DFT results

r2SCAN meta-GGA gives NaTa3O8 [Ibam] a G-modulus of 87.8 GPa, an E-modulus of 232 GPa, a Poisson's ratio of 0.32, a ρ of 8.70 g/cm³, a bulk modulus B of 213 GPa and an A^U of 1.2.
r2SCAN+U predicts that NpO8P2Ra [C2/c, no. 15] has a calculated band gap E_g of 2.39 eV.